DFT results

1. aluminium titanate (space group Cmc2₁), p-type transport: HSE06 + spin-orbit coupling Seebeck coefficient at 900 K (doping 1e+18 per cm³) 870 μV/K, Seebeck coefficient at 900 K (doping 1e+19 per cm³) 672 μV/K, Seebeck coefficient at 900 K (doping 1e+20 per cm³) 473 μV/K, Seebeck coefficient at 900 K (doping 1e+21 per cm³) 277 μV/K
2. Zn₃In₂F₈ (space group C2/m), electron carriers: HSE06 + spin-orbit coupling Seebeck coefficient at 900 K (doping 1e+18 per cm³) -732 μV/K, Seebeck coefficient at 900 K (doping 1e+19 per cm³) -533 μV/K, Seebeck coefficient at 900 K (doping 1e+20 per cm³) -337 μV/K, Seebeck coefficient at 900 K (doping 1e+21 per cm³) -151 μV/K
3. Ba₂CaO₃ (space group P3̄m1), electron carriers: HSE06 + spin-orbit coupling Seebeck coefficient at 900 K (doping 1e+18 per cm³) -663 μV/K, Seebeck coefficient at 900 K (doping 1e+19 per cm³) -465 μV/K, Seebeck coefficient at 900 K (doping 1e+20 per cm³) -270 μV/K, Seebeck coefficient at 900 K (doping 1e+21 per cm³) -101 μV/K
4. lithium magnesium nitride (space group Pnma), p-type transport: r2SCAN + spin-orbit coupling Seebeck coefficient at 900 K (doping 1e+18 per cm³) 853 μV/K, Seebeck coefficient at 900 K (doping 1e+19 per cm³) 655 μV/K, Seebeck coefficient at 900 K (doping 1e+20 per cm³) 457 μV/K, Seebeck coefficient at 900 K (doping 1e+21 per cm³) 264 μV/K
5. CaNiF₆ (space group R3̄), electron carriers: r2SCAN+U + spin-orbit coupling (remark: The electrons are so heavy that they may hop rather than move in bands, which the calculation assumes) Seebeck coefficient at 900 K (doping 1e+18 per cm³) -892 μV/K, Seebeck coefficient at 900 K (doping 1e+19 per cm³) -693 μV/K, Seebeck coefficient at 900 K (doping 1e+20 per cm³) -495 μV/K, Seebeck coefficient at 900 K (doping 1e+21 per cm³) -295 μV/K
6. MgC2 (space group P42/mnm), electrons: r2SCAN + spin-orbit coupling Seebeck coefficient at 900 K (doping 1e+18 per cm³) -550 μV/K, Seebeck coefficient at 900 K (doping 1e+19 per cm³) -353 μV/K, Seebeck coefficient at 900 K (doping 1e+20 per cm³) -168 μV/K
7. Sr3SnSe4 (space group P4/mmm), holes: HSE06 + spin-orbit coupling Seebeck coefficient at 900 K (doping 1e+18 per cm³) 502 μV/K, Seebeck coefficient at 900 K (doping 1e+19 per cm³) 324 μV/K, Seebeck coefficient at 900 K (doping 1e+20 per cm³) 136 μV/K
8. Lu(OH)₂Cl (space group P2₁/m), electron carriers: HSE06 + spin-orbit coupling Seebeck coefficient at 900 K (doping 1e+18 per cm³) -646 μV/K, Seebeck coefficient at 900 K (doping 1e+19 per cm³) -449 μV/K, Seebeck coefficient at 900 K (doping 1e+20 per cm³) -257 μV/K, Seebeck coefficient at 900 K (doping 1e+21 per cm³) -104 μV/K
9. thulium niobate (space group C2/c), electron carriers: hybrid DFT (HSE06) Seebeck coefficient at 900 K (doping 1e+18 per cm³) -816 μV/K, Seebeck coefficient at 900 K (doping 1e+19 per cm³) -618 μV/K, Seebeck coefficient at 900 K (doping 1e+20 per cm³) -420 μV/K, Seebeck coefficient at 900 K (doping 1e+21 per cm³) -226 μV/K
10. M-Nb2O5 (space group I4/mmm), electrons: HSE06 + spin-orbit coupling Seebeck coefficient at 900 K (doping 1e+18 per cm³) -547 μV/K, Seebeck coefficient at 900 K (doping 1e+19 per cm³) -349 μV/K, Seebeck coefficient at 900 K (doping 1e+20 per cm³) -160 μV/K
11. HfGeTe (space group P4/nmm), p-type transport: r2SCAN + spin-orbit coupling (remark: The undoped crystal's own electrons and holes change the coefficient by 10 μV/K or more up to 10²¹ per cm³ at 300 K, up to 10²¹ at 600 K and up to 10²¹ at 900 K, and the second set's often at heavier doping and lower temperature too. Those values, of which some even have their sign reversed, hang on the overlap, and on giving electrons and holes the same relaxation time. r2SCAN can close a real gap. HSE06 gives these bands no gap) Seebeck coefficient at 900 K (doping 1e+18 per cm³) -1 μV/K, Seebeck coefficient at 900 K (doping 1e+19 per cm³) -1 μV/K, Seebeck coefficient at 900 K (doping 1e+20 per cm³) -1 μV/K, Seebeck coefficient at 900 K (doping 1e+21 per cm³) 10 μV/K
12. KAlAs₂O₇ (space group P1̄), p-type transport: r2SCAN + spin-orbit coupling (remark: The holes are so heavy that they may hop rather than move in bands, which the calculation assumes) Seebeck coefficient at 900 K (doping 1e+18 per cm³) 795 μV/K, Seebeck coefficient at 900 K (doping 1e+19 per cm³) 597 μV/K, Seebeck coefficient at 900 K (doping 1e+20 per cm³) 398 μV/K, Seebeck coefficient at 900 K (doping 1e+21 per cm³) 199 μV/K